First-principles data

Crystal & Symmetry & Functional & Volume [Å³ per atom] \\
\hline
Ru₂LaSbN & Cmcm & r2SCAN & 18 \\
Au₆TiSc & Pmm2 & r2SCAN & 17 \\